{"compound": "an isolated pair of neutral Te and Au atoms", "system": "lowest electronic state found", "method": "scalar-relativistic r2SCAN", "energy of the next electron configuration found above the lowest (1.3 Å apart) [eV]": 0.76}
{"compound": "pair of neutral Ar and Ni atoms in vacuum", "system": "in the lowest electronic state located", "method": "scalar-relativistic r2SCAN", "energy of the next electron configuration found above the lowest (2.4 Å apart) [eV]": 0.16, "energy of the next electron configuration found above the lowest (2.6 Å apart) [eV]": 0.12, "energy of the next electron configuration found above the lowest (2.8 Å apart) [eV]": 0.08}
{"compound": "pair of neutral W and Re atoms in vacuum", "system": "in the lowest electronic state located", "method": "scalar-relativistic r2SCAN", "energy of the next electron configuration found above the lowest (1.8 Å apart) [eV]": 0.91, "energy of the next electron configuration found above the lowest (2 Å apart) [eV]": 0.69}
{"compound": "pair of neutral Al and Ga atoms in vacuum", "system": "in the lowest electronic state located", "method": "scalar-relativistic r2SCAN", "energy of the next electron configuration found above the lowest (0.2 Å apart) [eV]": 0.62, "energy of the next electron configuration found above the lowest (0.7 Å apart) [eV]": 0.20, "energy of the next electron configuration found above the lowest (0.8 Å apart) [eV]": 0.49, "energy of the next electron configuration found above the lowest (0.9 Å apart) [eV]": 0.56, "energy of the next electron configuration found above the lowest (1 Å apart) [eV]": 0.24, "energy of the next electron configuration found above the lowest (1.1 Å apart) [eV]": 0.04}
{"compound": "pair of neutral F and Mn atoms in vacuum", "system": "in the lowest electronic state located", "method": "scalar-relativistic r2SCAN", "energy of the next electron configuration found above the lowest (1.3 Å apart) [eV]": 0.51, "energy of the next electron configuration found above the lowest (1.4 Å apart) [eV]": 0.27, "energy of the next electron configuration found above the lowest (1.5 Å apart) [eV]": 0.17}
{"compound": "an isolated pair of neutral In and Cs atoms", "system": "lowest electronic state found", "method": "scalar-relativistic r2SCAN", "energy of the next electron configuration found above the lowest (1 Å apart) [eV]": 0.95, "energy of the next electron configuration found above the lowest (1.1 Å apart) [eV]": 1, "energy of the next electron configuration found above the lowest (1.8 Å apart) [eV]": 0.97, "energy of the next electron configuration found above the lowest (2 Å apart) [eV]": 0.94, "energy of the next electron configuration found above the lowest (2.2 Å apart) [eV]": 0.92, "energy of the next electron configuration found above the lowest (2.4 Å apart) [eV]": 0.90}
{"compound": "pair of neutral Kr and Sn atoms in vacuum", "system": "in the lowest electronic state located", "method": "scalar-relativistic r2SCAN", "energy of the next electron configuration found above the lowest (0.35 Å apart) [eV]": 0.16, "energy of the next electron configuration found above the lowest (0.4 Å apart) [eV]": 0.05, "energy of the next electron configuration found above the lowest (0.45 Å apart) [eV]": 0.77, "energy of the next electron configuration found above the lowest (0.6 Å apart) [eV]": 0.24, "energy of the next electron configuration found above the lowest (0.7 Å apart) [eV]": 0.83, "energy of the next electron configuration found above the lowest (2.8 Å apart) [eV]": 0.99}
{"compound": "pair of neutral Be and Cr atoms in vacuum", "system": "in the lowest electronic state located", "method": "scalar-relativistic r2SCAN", "energy of the next electron configuration found above the lowest (0.07 Å apart) [eV]": 0.17, "energy of the next electron configuration found above the lowest (0.1 Å apart) [eV]": 0.19, "energy of the next electron configuration found above the lowest (0.125 Å apart) [eV]": 0.09, "energy of the next electron configuration found above the lowest (0.15 Å apart) [eV]": 0.61, "energy of the next electron configuration found above the lowest (1 Å apart) [eV]": 0.67, "energy of the next electron configuration found above the lowest (1.1 Å apart) [eV]": 0.06}
{"compound": "pair of neutral Na and Cr atoms in vacuum", "system": "in the lowest electronic state located", "method": "scalar-relativistic r2SCAN", "energy of the next electron configuration found above the lowest (1.3 Å apart) [eV]": 0.89, "energy of the next electron configuration found above the lowest (1.8 Å apart) [eV]": 0.98, "energy of the next electron configuration found above the lowest (2 Å apart) [eV]": 0.88, "energy of the next electron configuration found above the lowest (2.2 Å apart) [eV]": 0.81, "energy of the next electron configuration found above the lowest (2.4 Å apart) [eV]": 0.75, "energy of the next electron configuration found above the lowest (2.6 Å apart) [eV]": 0.68}
{"compound": "an isolated pair of neutral Sn and Pb atoms", "system": "lowest electronic state found", "method": "scalar-relativistic r2SCAN", "energy of the next electron configuration found above the lowest (2 Å apart) [eV]": 0.30, "energy of the next electron configuration found above the lowest (2.2 Å apart) [eV]": 0.32, "energy of the next electron configuration found above the lowest (2.4 Å apart) [eV]": 0.34}
{"compound": "an isolated pair of neutral Sc and Ag atoms", "system": "lowest electronic state found", "method": "scalar-relativistic r2SCAN", "energy of the next electron configuration found above the lowest (1.3 Å apart) [eV]": 0.07, "energy of the next electron configuration found above the lowest (1.4 Å apart) [eV]": 0.06, "energy of the next electron configuration found above the lowest (1.5 Å apart) [eV]": 0.14, "energy of the next electron configuration found above the lowest (1.6 Å apart) [eV]": 0.25, "energy of the next electron configuration found above the lowest (1.8 Å apart) [eV]": 0.27, "energy of the next electron configuration found above the lowest (2 Å apart) [eV]": 0.20}
{"compound": "pair of neutral Te and Re atoms in vacuum", "system": "in the lowest electronic state located", "method": "scalar-relativistic r2SCAN", "energy of the next electron configuration found above the lowest (2.2 Å apart) [eV]": 0.43, "energy of the next electron configuration found above the lowest (2.4 Å apart) [eV]": 0.67}